First-principles data

Within HSE06, the Ba_Hf–W_Hf complex in m-hafnium dioxide (ground-state configuration in each charge state) (remark: the supercell may bias an open shell's anisotropy; its two charges lie on unlike sites or axes; it may have changed its form; not checked against measurements) is found to have a CTL (-1/-2) referenced to the valence band edge, -2% in-plane biaxial strain on (001) of 4.173 eV.